We ran DFT (PBEsol) on a-AuAl (quenched from the melt) (remark: a learned potential made the glass) and found that its ρ is 10.7 g/cm3 and its volume change from the P21/m crystal with as many atoms (uncertain by 0.5 points or more) is 2.5 %. We ran transition-state theory on r2SCAN+rVV10 on the reaction O-H* + Mo(NMe2)4 → O-Mo(NMe2)3* + HNMe2 (Mo(NMe2)4 = tetrakis(dimethylamido)molybdenum) at a full inhibitor layer of (dimethylamino)trimethylsilane (bound by SiMe3(NMe2) + H* → SiC3H9* + C2H7N; 2.7 per nm²) on a-Al2O3 with a surface OH coverage of 7.2 per nm² (1.11 nm² supercell, gas pressure 10 Pa) (remark: not checked against measurements; one patch of a glass that a learned potential made; the slab has a lower form; with estimated vibrations) and found that its log10 A (s⁻¹), reaction from the adsorbed state, 250 °C is 9.4 and its log10 of the surface reaction rate constant relative to the adsorbed state, k in s⁻¹, T = 250 °C is -12.0. We ran PBEsol on HSE06 geometries on a missing Ti atom (VTi) in anatase titanium dioxide (charge 0, spin 1, about C1 symmetry, nucleus: O with 1 O at 1.21 Å and 2 Ti at 2.47 to 2.69 Å, 1.21 Å from the atom with the most spin) (remark: the state is in doubt) and found that its ¹⁷O isotropic hyperfine coupling constant is -15.7 MHz, its ¹⁷O anisotropic hfi parameter (A∥ − a)/2 is 38.9 MHz, its electric quadrupole interaction constant eQV_zz/h of O-17 is -8.92 MHz and its net spin within the atom's Voronoi cell is 0.864 electrons. When an isolated neutral Na–Cd atom pair (lowest electronic state found, unrestricted calculation) is calculated with scalar-relativistic r2SCAN, the net number of unpaired electrons at 0.5 Å is 1, the net number of unpaired electrons at 0.6 Å is 1, the net number of unpaired electrons at 0.7 Å is 1, the net number of unpaired electrons at 0.8 Å is 3, the net number of unpaired electrons at 0.9 Å is 3 and the net number of unpaired electrons at 1 Å is 3. When a parallel-plate capacitor of wurtzite-type GaN(0001) with both Ir(111) plates grounded (t_FE = 8 cation layers, Ir (FCC) strained to match the FE, single domain, abrupt metal/FE interfaces) is calculated with LDA on r2SCAN+rVV10 geometries (remark: the same calculation in HSE06 missed its lab check; in GaN, electron barriers came out too high and hole barriers too low), the electron SBH at the interface on the tail side of the polarization vector is 0.86 eV, the Schottky barrier for electrons Φ_Bn (P toward the contact) is 1.38 eV, the hole barrier height for polarization directed away from the interface is 1.10 eV and the p-type Schottky barrier with polarisation pointing towards the interface is 0.59 eV. When an O atom (bonded to 2 In and 2 Zn; 2.98 Å from the defect) at an O vacancy holding two H (charge 0; as two H on metals; the missing O was bonded to 1 In and 3 Zn; nearest metals Zn at 1.8 Å, In at 2.1 Å, Zn at 2.1 Å, Zn at 2.6 Å and Zn at 3.5 Å) in a-In–Ga–Zn–O with cation ratio In:Ga:Zn = 1:1:2 is calculated with HSE06 on r2SCAN geometries (remark: such values missed their lab check; a learned potential made the glass), the nuclear quadrupole coupling constant C_Q of ¹⁷O is -3.50 MHz. We ran RPBE//rev-vdW-DF2 on the reaction Mo(CH3C(CH2)(CH3)N)* → Mo* + CH3C(CH2)(CH3)N* on Mo/Si-terminated tetragonal MoSi2(110) (remark: this method puts whole depositions too far uphill) and found that its reaction energy at infinite separation of the adsorbed species is 0.02 eV. When the reaction C2H4* → CH2CH* + H* on Si/Ti-terminated C54-TiSi2(131) (axes a < b < c) is calculated with harmonic transition-state theory on RPBE//rev-vdW-DF2 (remark: the barrier may be too low, as DFT didn't follow the whole path), the log10 of the forward rate constant in s⁻¹ at 200 °C is 4.7, the log10 of the forward rate constant in s⁻¹ at 300 °C is 6.3, the log10 of the forward rate constant in s⁻¹ at 400 °C is 7.4, the log10 of the reverse rate constant in s⁻¹ at 300 °C, per site at unit coverages is 6.0 and the common logarithm of the reaction probability per molecule striking the surface from the gas at 300 °C is -5.8. When a defect pair of a missing N atom and C substituting for N (VN–CN) in w-aluminum nitride (charge +3, spin 1/2, about Cs symmetry, nucleus: Al with 4 N at 1.88 to 1.92 Å, 4.82 Å from the atom with the most spin, mean of 2 alike) is calculated with r2SCAN on HSE06 geometries (remark: the isotropic part lacks core polarization), the isotropic component of the aluminum-27 hyperfine interaction is 5.81 MHz and the axial hyperfine coupling constant b of ²⁷Al with A∥ = a + 2b is 1.72 MHz. We ran CCSD(T)//PBE0-D3(BJ) on the gas-phase reaction GeCl3(NHEt) → GeCl3(NH2) + C2H4 (remark: not checked against measurements) and found that its reaction enthalpy at 298 K is 68.4 kJ mol⁻¹. We ran RPBE//rev-vdW-DF2 on the reaction SiH3OH* → SiH3* + OH* on Si-terminated tetragonal WSi2(112) (remark: not checked against measurements) and found that its reaction energy at infinite separation of the adsorbed species is -1.19 eV. We ran PBE0-D3(BJ)/SMD//B3LYP-D4 on the aqueous cleavage of the Hf-O bond of Hf(OH)3-OHf(OH)3 (a cluster model of HfO2) by H2SO4 (3 further explicit waters, etchant at 1 mol/L, its parts already together, a path on which the metal first binds the new group) (remark: this method missed its lab check; in ωB97M-V/SMD it lies below a neighboring minimum, so is no barrier from that side; includes the metal's uptake of water; the metal may hold too few waters; forms with a further bridge, which can be much lower, were left out) and found that its ΔG of TS2 vs. separated reactants (H transfer, 25 °C) is -115.7 kJ mol⁻¹. When the 180° ferroelectric domain wall parallel to (010) in the polar orthorhombic (Pca2_1) phase of HfO2 (with the tetragonal pattern reversed and the polar layers in register, which is locally Pbca, strained across the polar axis by +1.5% along a and 0% along b) is calculated with r2SCAN+rVV10 (remark: not checked against measurements), the E_DW is -21.4 mJ/m², the E_m of the whole wall for one step, with O retained in its cation tetrahedron is 699.7 mJ/m², the intrinsic coercive field for rigid wall motion at 0 K, with O atoms staying within their cation tetrahedra is 49 MV/cm, the change of P across the DW, with O remaining inside its cation tetrahedron is 102.2 μC/cm² and the normal expansion at the domain wall, δ_⊥ is -4 pm. When a free-standing (101) film of 5 cation layers cut from tetragonal (P42/nmc) ZrO2 (indexed on a 3.6 × 3.6 × 5.2 Å cell, with 2 H2O taken up on each face per 45 Å² cell) is calculated with r2SCAN+rVV10 (remark: not checked against measurements; sensitive to the arrangement of H; the k-mesh can miss a band edge), the bulk-referenced electron affinity (average of the two surfaces) is 2.38 eV. We ran transition-state theory with Eckart tunneling on r2SCAN-D4//ωB97X-D3(BJ) on WCl6 + AlI3 → WCl5I + AlClI2 (gas-phase ligand exchange) (remark: not checked against measurements) and found that its log₁₀[k_∞(100 °C)/(cm³ molec⁻¹ s⁻¹)] is -19.1, its log₁₀[k_∞(200 °C)/(cm³ molec⁻¹ s⁻¹)] is -18.3, its log₁₀[k_∞(300 °C)/(cm³ molec⁻¹ s⁻¹)] is -17.8 and its log₁₀[k_∞(400 °C)/(cm³ molec⁻¹ s⁻¹)] is -17.4. We ran ωB97M-V//PBE0-D3(BJ) on the gas-phase reaction Zr(OMe)4 + H2S → Zr(OMe)3(SH) + MeOH (remark: not checked against measurements; the saddle lies below the separated products; the barrier from the reactants' complex may be much higher) and found that its ΔH‡ (298 K), one step, relative to separated reactants is 14.5 kJ mol⁻¹, its one-step Gibbs activation energy at 298 K and 1 bar with respect to the free reactants is 57 kJ mol⁻¹, its one-step Gibbs activation energy at 500 K and 1 bar with respect to the free reactants is 85 kJ mol⁻¹ and its one-step Gibbs activation energy at 700 K and 1 bar with respect to the free reactants is 113 kJ mol⁻¹. When Ge2H6 adsorbed on bare Si0.5Ge0.5(100) in the p(2×2) buckled-dimer reconstruction (1.22 nm² supercell, gas pressure 10 Pa) is calculated with transition-state theory on r2SCAN+rVV10 (remark: not checked against measurements; one random arrangement of the alloy), the log10 of the fractional coverage of physisorbed or chemisorbed intact molecules in equilibrium with the gas at 250 °C, not counting reactions is -5.9. We ran LAK on r2SCAN geometries on an O atom (bonded to 1 In and 2 Ga at 1.85 to 2.21 Å) in amorphous In-Ga-Zn oxide (In:Ga:Zn = 4:2:3) (defect-free, quenched sample 2) (remark: such values missed their lab check; a learned potential made the glass) and found that its nuclear quadrupole coupling constant C_Q of ¹⁷O is 4.40 MHz. We ran HSE06 + Boltzmann transport with a constant mean free path on skutterudite Os4LaSb12 (geometry optimized at the r²SCAN level) (remark: the same calculation in r2SCAN missed its lab check) and found that its ordinary low-field Hall coefficient R_H at 295 K (negative for electrons) is 21.3 ×10⁻¹⁰ m³/C. When perovskite SrTiO3 with 4 Ba for Sr in 8 formula units (one quasi-random cell, (001) film clamped to the lattice of SrMoO3, space group Cc, pseudocubic axes a ≤ b, single domain at 0 K and fixed strain) is calculated with r2SCAN+rVV10 with PBEsol's Born charges and ε∞ (remark: this method missed its lab check; functionals disagree over twofold along one direction; for one orientation of the dopants; the cell is polar, so this may be a frozen ferroelectric's response; omits the quantum motion that keeps real SrTiO3 non-polar), the lowest principal value of the static dielectric constant κ is 54.0, the intermediate principal component of the diagonalized static dielectric tensor is 103 and the static relative permittivity ε_r (maximum principal value) is 228. We ran r2SCAN+rVV10 on an O atom (bonded to C and Si, and to Al of the surface) of intact adsorbed SiMe3(OMe) on bare NiAl(110) (coverage 1.08 per nm²) and found that its O-C bond distance is 1.45 Å, its O-Si bond distance is 1.73 Å, its r(O_ads–Al_surf) is 2.08 Å and its Δz above the uppermost heavy atom of the adsorbate-free surface is 2.4 Å. We ran r2SCAN on HSE06 geometries on a defect pair of F at an interstitial site and a missing Ga atom (F_i–V_Ga) in hexagonal gallium nitride (charge +1, spin 3/2, about C3v symmetry, nucleus: N with 4 Ga at 1.94 to 1.96 Å, 2.95 Å from the atom with the most spin, mean of 6 alike) (remark: a state with opposed spins is lower; the ground state is unsure) and found that its ¹⁴N quadrupole coupling constant e²qQ/h is 0.08 MHz and its net spin within the atom's Voronoi cell is 0.040 electrons. We ran DFT (PBEsol) on Ruddlesden-Popper Sr2TiO4 ((001) film clamped to the lattice of SrMoO3, space group Fmm2, the ideal Ruddlesden-Popper cell's axes a ≤ b) (remark: the same calculation in PBEsol on the r2SCAN+rVV10 structure missed its lab check; its symmetry isn't settled) and found that its ε_∞,aa is 5.01, its ε_∞ along b is 5.01 and its optical dielectric constant along the c axis is 4.84. We ran ωB97M-V//ωB97X-D3(BJ) on the gas-phase dissociation Co(CO)(NO)(CNMe) → Co(CO)(CNMe) + NO (CNMe: methyl isocyanide) (remark: not checked against measurements; the double hybrid and the other functionals disagree; spin-contaminated) and found that its ΔE_diss(0 K) is 1.54 eV. We ran HSE06 on r2SCAN geometries on an In atom (neighbours O at 2.13, 2.14, 2.16, 2.20, 2.31 and 2.43 Å; nearest metal Zn at 3.11 Å; 4.53 Å from the defect) at an O vacancy (charge +1; the missing O was bonded to 3 In and 1 Zn; nearest metals In at 2.1 Å, In at 2.5 Å, Zn at 2.6 Å, In at 2.9 Å and Zn at 3.4 Å) in amorphous oxide of In and Zn in the atomic ratio 1:1 (remark: a learned potential made the glass; it may ionize in a larger cell; this form is never the stable one in HSE06) and found that its s-projected atomic spin population (PAW sphere) is 0.004 electrons, its on-site p spin magnetisation within the PAW radius is 0.002 electrons and its net spin of d character in the atom's projector augmented-wave sphere is 0.001 electrons. When an O atom (bonded to O, and to 2 Cu of the surface; one of 2 alike) of intact adsorbed O3 on clean Cu(111) (at a coverage of 1.14/nm²) is calculated with PBEsol ΔSCF on r2SCAN+rVV10 geometries (remark: not checked against measurements; at best metastable, as a reacted form is lower), the O 1s core-electron binding energy shift (ΔCEBE) from O-bound O in O3 vapor, vacuum-referenced by adding the adsorbate-free surface's work function is -5.89 eV. We ran optB88-vdW//rev-vdW-DF2 on the splitting of adsorbed N2 into 2 adsorbed nitrogen atoms on the ruthenium (0001) surface carrying 9.8 NH species per square nanometer (simulation cell of 1.02 nm² in the surface plane) (remark: the same calculation in rev-vdW-DF2 missed its lab check on clean surfaces' barriers; the layer rearranges into a higher form than its reference, and a lower one may exist; the barrier may be too high, as the path starts above the reactants' lowest state) and found that its transition-state energy relative to the adsorbed reactant is 2.57 eV. When the reaction Mo(CO)6 → Mo(CO)5* + CO* at a full inhibitor layer of aniline (bound by aniline → C6H6N* + ½ H2; 2.0 per nm²) on clean W(110) (1.48 nm² supercell, gas pressure 10 Pa) is calculated with transition-state theory on optB88-vdW//r2SCAN+rVV10 (remark: not checked against measurements; an upper limit; with estimated vibrations), the log10 of the reaction probability per impingement at T = 250 °C is 0.0. We ran r2SCAN meta-GGA on one hydrogen atom at an oxygen vacancy site in amorphous InGaZnO4 with a low density of 4.75 g/cm³ (charge state +1, H–In bond lengths 1.83, 2.16 and 2.21 Å, nearest H–O distance 2.55 Å) (remark: a learned potential made the glass; this method's wavenumbers just missed their lab check) and found that its maximum harmonic vibrational wavenumber of H is 1503 cm^-1 and its Bader charge of H is -0.47 e. When (cyclopentadienyl)trimethoxohafnium adsorbed on a full inhibitor layer of acetic acid (bound by AcOH + NH2* → C2H3O2* + NH3; 4.3 per nm²) on amorphous Si3N4 with 4.3 NH2 and 4.3 NH per 100 Å² of surface (lateral cell area: 1.16 nm²) is calculated with optB88-vdW//r2SCAN+rVV10 (remark: not checked against measurements; one patch of a glass that a learned potential made; the slab has a lower form), the non-dissociative adsorption energy (negative if bound) is -0.97 eV. We ran ωB97M-V//ωB97X-D3(BJ) on the gas-phase dissociation CoCl2(py) → CoCl2 + pyridine (py: pyridine) (remark: not checked against measurements) and found that its ΔE_diss(0 K) is 1.29 eV. We ran r2SCAN meta-GGA on an In atom (bonded to 5 O; 2.71 Å from the defect) at interstitial H (charge +1; as a hydroxyl; nearest metals Zn at 2.3 Å, In at 2.7 Å, Zn at 2.7 Å, Zn at 2.8 Å and In at 2.8 Å) in amorphous In-Zn oxide (In:Zn = 1:3) (remark: such values missed their lab check, which had only other elements; a learned potential made the glass) and found that its ¹¹⁵In NMR quadrupolar coupling parameter C_Q is 237 MHz and its electric field gradient asymmetry parameter is 0.33.